Compound  System  Functional  Remark  Adsorption energy (negative if bound) [eV]
SiMe3F adsorbed on α-cristobalite SiO2(101) with 4.9 single silanols per nm²  non-dissociative adsorption, θ = 0.61 nm⁻²  ωB97M-V//r2SCAN+rVV10  the same calculation in r2SCAN+rVV10 missed its lab check  -0.57
adsorbed H₂ on bare Pt(111)  non-dissociative adsorption, θ = 0.94 nm⁻²  rev-vdW-DF2  the same calculation in r2SCAN+rVV10 missed its lab check; at best metastable, as a reacted form is lower in r2SCAN+rVV10  -0.06